Calculated properties

- Pb3ZnSnGe4O14 [C2]: DFT (r2SCAN) formation enthalpy -1.69 eV per atom